crystal, space group, case, functional, remark, result
TaZr₂HfN₄, "P-6m2, no. 187", "neutral Zr-on-Hf antisite, periodic cell with 32 atoms", HSEsol, -, "near-Fermi-level density of states (DOS, window half-width ≈ 0.4 eV) 0.271 states/eV per atom"
NiBi, Cmcm, "Fe substituting for Ni, 1 in 12", optB88-vdW, -, "near-Fermi-level density of states (DOS, window half-width ≈ 0.4 eV) 0.712 states/eV per atom; electron spin polarization in an energy window around E_F -13.10 %; total magnetization of the cell 2.685 Bohr magnetons; largest single-site spin moment (m_max) 2.386 Bohr magnetons"
GaPdLa, "P-6m2, no. 187", "Al substitutional on Ga, on 1 of 12 sublattice sites", r2SCAN+SOC, -, "near-Fermi-level density of states (DOS, window half-width ≈ 0.4 eV) 0.714 states/eV per atom"
Nb₃TiZr₂N₆, "P3m1, no. 156", "neutral Ti-on-Nb antisite (site 2 of 3), periodic cell with 48 atoms", vdW-DF3-opt1, -, "near-Fermi-level density of states (DOS, window half-width ≈ 0.4 eV) 0.382 states/eV per atom"
Fe₃As, "Pm-3n, no. 223", -, DFT-PBEsol, -, "near-Fermi-level density of states (DOS, window half-width ≈ 0.4 eV) 0.676 states/eV per atom; electron spin polarization in an energy window around E_F -32.08 %; largest single-site spin moment (m_max) 2.308 Bohr magnetons"
Sn₄CoSc, "Fmmm, no. 69", "Fe substitutional on Co, on 1 of 4 sublattice sites", DFT-r2SCAN, "doubtful: the cells may be in different spin or electronic states, so their differences needn't come from the stated change", "near-Fermi-level density of states (DOS, window half-width ≈ 0.4 eV) 0.491 states/eV per atom"
ordered Hf₁.₅Zr₀.₅CSn, "P3m1, no. 156", "neutral C-site vacancy (next to 3 Hf and 3 Zr), periodic cell with 32 atoms", DFT-HSE06, -, "near-Fermi-level density of states (DOS, window half-width ≈ 0.4 eV) 0.359 states/eV per atom"
Cu₂LaMg₆, "P4/mmm, no. 123", "Mn substitutional on Cu, 25% Mn substitution", DFT-PBEsol, "doubtful: the k-mesh, or the interpolation on it, may be too coarse", "near-Fermi-level density of states (DOS, window half-width ≈ 0.4 eV) 0.585 states/eV per atom; electron spin polarization in an energy window around E_F -10.35 %"